First-principles data

| crystal | lab value | functional | remark | result |
|---|---|---|---|---|
| NaF(110) with a NiAl(110) overlayer | - | r²SCAN+rVV10 with HSE06 band edges | - | Schottky barrier height for electrons 2.54 eV |
| I4/mmm Hf3Te2(001)/P-43m Cu3VSe4(100) interface | - | r²SCAN+rVV10 with HSE06 band edges | this method failed a lab check: a barrier's change between two metals on one substrate | Schottky barrier height for electrons 0.97 eV; Schottky barrier height for holes 0.73 eV |
| Al in contact with BeTe(110) | - | r²SCAN with HSE06 band edges | this method failed a lab check: a barrier's change between two contacts on one III–V crystal; this method failed a lab check: a barrier's change between two nitrides or other such compounds on Si or Ge | Schottky barrier height for electrons 1.22 eV; Schottky barrier height for holes 1.19 eV |
| I4/mcm Co2B(101)/R-3m SrZrN2(10-14) interface | - | r²SCAN+rVV10 with HSE06 band edges | this method failed a lab check: a barrier's change between two metals on one substrate | Schottky barrier height for electrons 0.07 eV; Schottky barrier height for holes 1.08 eV |
| MgB2 in contact with ZnO(000-1) | - | r²SCAN with HSE06 band edges | this method failed its lab check | Schottky barrier height for electrons -0.22 eV; Schottky barrier height for holes 2.72 eV |
| Nb3Pb in contact with 4H-SiC(000-1) | - | r²SCAN with HSE06 band edges | this method failed its lab check | Schottky barrier height for electrons 0.90 eV; Schottky barrier height for holes 2.23 eV |
| TiGe2 on AlP(001) | - | r²SCAN with HSE06 band edges | this method failed a lab check: a barrier's change between two contacts on one III–V crystal; this method failed a lab check: a barrier's change between two nitrides or other such compounds on Si or Ge | Schottky barrier height for electrons 0.44 eV; Schottky barrier height for holes 1.82 eV |
| tetragonal zirconia-type HfO2(101) with a Sb(0001) overlayer | - | r²SCAN+rVV10 with HSE06 band edges | - | Schottky barrier height for electrons 2.62 eV |
| TaNi3 in contact with In2AsP(001) | - | r²SCAN with HSE06 band edges | this method failed its lab check | Schottky barrier height for electrons -0.10 eV; Schottky barrier height for holes 0.85 eV |
| Zr3Si2 in contact with Si(111), with segregated O | - | r²SCAN with HSE06 band edges | this method failed its lab check | Schottky barrier height for electrons 0.32 eV; Schottky barrier height for holes 0.80 eV |
| Sr2TiO4(001) with a Pd(111) overlayer | - | r²SCAN+rVV10 with HSE06 band edges | - | Schottky barrier height for electrons 1.49 eV |
| P6/mmm NbB2(10-11)/I-42d CuGaTe2(110) interface | - | r²SCAN+rVV10 with HSE06 band edges | this method failed a lab check: a barrier's change between two metals on one substrate | Schottky barrier height for electrons 0.76 eV; Schottky barrier height for holes 0.44 eV |
| I4_1/amd WB(001)/R-3c Al2O3(01-12) interface | - | r²SCAN+rVV10 with HSE06 band edges | this method failed a lab check: a barrier's change between two metals on one substrate | Schottky barrier height for electrons 3.67 eV; Schottky barrier height for holes 4.53 eV |
| Ni3Sn4 in contact with Si(111) | - | r²SCAN with HSE06 band edges | this method failed its lab check | Schottky barrier height for electrons 0.56 eV; Schottky barrier height for holes 0.55 eV |
| Ti3Pt5 in contact with 3C-SiC(110) | - | r²SCAN with HSE06 band edges | this method failed its lab check | Schottky barrier height for electrons 0.62 eV; Schottky barrier height for holes 1.60 eV |
| P4/mmm MnAl(001)/P6_3/mmc BaAgP(10-10) interface | - | r²SCAN+rVV10 with HSE06 band edges | this method failed a lab check: a barrier's change between two metals on one substrate | Schottky barrier height for electrons 0.38 eV; Schottky barrier height for holes 0.36 eV |
| Ni3Sb in contact with AlAs(110) | - | r²SCAN with HSE06 band edges | this method failed its lab check | Schottky barrier height for electrons 0.84 eV; Schottky barrier height for holes 1.15 eV |
| rutile-type SiO2(100) with an Al(111) overlayer | Al on SiO2 (amorphous): Schottky barrier for electrons = 3.2 eV (film, zero-field threshold, internal photoemission) | r²SCAN+rVV10 with HSE06 band edges | - | Schottky barrier height for electrons 2.08 eV |
| Cmcm NiB(110)/Pnma Sb2Se3(100) interface | - | r²SCAN+rVV10 with HSE06 band edges | this method failed a lab check: a barrier's change between two metals on one substrate | Schottky barrier height for electrons 0.32 eV; Schottky barrier height for holes 1.02 eV |
| Immm Ti3B4(001) on Pnma Ca2Ge(100) | - | r²SCAN+rVV10 with HSE06 band edges | this method failed a lab check: a barrier's change between two metals on one substrate | Schottky barrier height for electrons 0.21 eV; Schottky barrier height for holes 0.48 eV |
| ZrGa2 in contact with Ge(111) | - | r²SCAN with HSE06 band edges | this method failed its lab check | Schottky barrier height for electrons 0.33 eV; Schottky barrier height for holes 0.32 eV |
| WSi2 in contact with Cd2SeTe(110) | - | r²SCAN with HSE06 band edges | this method failed a lab check: a barrier's change between two contacts on one III–V crystal; this method failed a lab check: a barrier's change between two nitrides or other such compounds on Si or Ge | Schottky barrier height for electrons 0.00 eV; Schottky barrier height for holes 1.10 eV |
| Pd5In3 in contact with β-Ga2O3(100) | - | r²SCAN with HSE06 band edges | this method failed its lab check | Schottky barrier height for electrons 0.47 eV; Schottky barrier height for holes 3.72 eV |
| CuAl in contact with 6H-SiC(0001) | - | r²SCAN with HSE06 band edges | this method failed its lab check | Schottky barrier height for electrons 1.21 eV; Schottky barrier height for holes 1.70 eV |
| WNi4 on AlGaN2(10-10) | - | r²SCAN with HSE06 band edges | this method failed its lab check | Schottky barrier height for electrons 2.03 eV; Schottky barrier height for holes 2.15 eV |
| P4/mmm TiAl(001) on Cmce Ba2PdF6(100) | - | r²SCAN+rVV10 with HSE06 band edges | this method failed a lab check: a barrier's change between two metals on one substrate | Schottky barrier height for electrons 1.25 eV; Schottky barrier height for holes 2.78 eV |
| RhPb on GaN(000-1) | - | r²SCAN with HSE06 band edges | this method failed its lab check | Schottky barrier height for electrons 2.63 eV; Schottky barrier height for holes 0.52 eV |
| P6_3/mmc Ru(10-10)/F-43m HoNiSb(110) interface | - | r²SCAN+rVV10 with HSE06 band edges | this method failed a lab check: a barrier's change between two metals on one substrate; 4f levels left out | Schottky barrier height for electrons 0.25 eV; Schottky barrier height for holes 0.17 eV |
| antimonene monolayer/W(100) interface | - | r²SCAN+rVV10 with HSE06 band edges | the sheet didn't stay whole; this method failed a lab check: a barrier's change between two contacts, against spectra | Schottky barrier height for electrons 1.14 eV; Schottky barrier height for holes 0.33 eV |
| SnS2 monolayer/CuZn(110) interface | - | r²SCAN+rVV10 with HSE06 band edges | the sheet didn't stay whole; this method failed a lab check: a barrier's change between two contacts, against spectra | Schottky barrier height for electrons 0.816 eV; Schottky barrier height for holes 1.647 eV |
| HfSe2 monolayer/Co(10-10) interface | - | r²SCAN+rVV10 with HSE06 band edges | this method failed a lab check: a barrier's change between two contacts, against spectra | Schottky barrier height for electrons 0.211 eV; Schottky barrier height for holes 0.925 eV |
| Fd-3m LuIr2(100)/P2_12_12_1 As2O5(100) interface | - | r²SCAN+rVV10 with HSE06 band edges | this method failed a lab check: a barrier's change between two metals on one substrate | Schottky barrier height for electrons 0.08 eV; Schottky barrier height for holes 3.71 eV |